cubic Y2O3 in Ia-3, Ge on Y's site next to a vacancy of O, in its lowest form at each charge
functional: DFT-HSE06
remark: its two charges lie on unlike sites or axes; not checked against measurements
Fermi level above E_V at which the stable charge state changes between +3 and +1, for a hydrostatic volume change of +1.5%: 2.731 eV
defect level (+3/+1) above E_v with +2% biaxial strain in the (001) plane, in the energetically preferred orientation: 2.645 eV
ε(+3/+1) − E_VBM for the lowest-energy orientation under [110] uniaxial stress at -1% strain: 2.733 eV
ε(+3/+1) − E_VBM for the lowest-energy orientation under [110] uniaxial stress at +1% strain: 2.727 eV